Calculated properties

| Crystal | Symmetry | System | Method | Remark | Y 3d core-level binding energy shift relative to substitutional Y on the Al site in charge state 0 [eV] |
|---|---|---|---|---|---|
| alpha-aluminum oxide | R3̄c | Y_Al–Y_Al pair, charge 0, atom: Y with 7 O at 2.06 to 3.04 Å, part of the defect | PBEsol ΔSCF on r²SCAN geometries | such values missed their lab check, which had only other elements | -0.03 |